MgNiGe in Pnma / r2SCAN with spin-orbit coupling / E_inv (r2SCAN, negative for inverted bands) -0.42 eV